{"compound": "AlScLu5LaO12", "space_group": "Cm, no. 8", "method": "DFT-PBEsol", "remark": "doubtful: the cell and its end members may not have kept one structure", "energy of mixing from LaLu5Al2O12 and LaLu5Sc2O12 in the Cm structure [meV/atom]": 22.89}